KTlIn2Cl4 (P2/m)
functional: r2SCAN+rVV10
formation energy: -1.32 eV/atom

monoclinic Ag2 Au1 In2 Pd2 (No. 12)
functional: r²SCAN
real part of the dielectric function at 633 nm: -11
imaginary part of the dielectric function at 633 nm: 10